{"compound": "AbbA AbbA stacking of a parallel GaSe bilayer", "system": "under a vertical pressure of 2 GPa, sites lettered from the bottom, anions in capitals", "method": "rev-vdW-DF2", "remark": "not checked against measurements; sensitive to the choice of valence shells", "ΔE (ΔH) relative to AbbA BccB stacking [meV per unit cell]": 166.58, "interlayer gap Δz between the interfacial atomic planes [Å]": 3.548}